We ran DFT (r2SCAN) on SrBOF3 (P21/c) (300 K) and found that its frequency below which heat is carried (50%) is 95 cm-1 and its frequency below which heat is carried (90%) is 535 cm-1.

When Ca2Bi (I4/mmm) (600 K) is calculated with r2SCAN+rVV10, the median free path (heat carriers) is 17 nm, the median speed (heat carriers) is 2.2 km/s and the median lifetime (heat carriers) is 7.9 ps.